Calculated properties

DFT-r2SCAN run on Eu1 P2 Zn2 (P-3m1) finished: mean net atomic charge of Eu from Bader analysis = 1.38 e, mean net atomic charge of Zn from Bader analysis = 0.62 e, mean net atomic charge of P from Bader analysis = -1.31 e